Calculated properties

1. orthorhombic Zn2Ti2In3ScN2 (Fmmm): PBEsol (remark: doubtful: the cell and its end members may not have kept one structure) mixing energy relative to Sc2TiZnN and In2TiZnN in the P4/mmm structure -19.58 meV per atom